- Nb$_{2}$CoOsSn$_{2}$(001) surface (I$\bar{4}$2d, #122), no spin: PBEsol surface energy 2.03 J/m²
- ordered HfZnGe$_{0.5}$Si$_{0.5}$(001) surface (I4mm, #107): r²SCAN surface energy 1.21 J/m²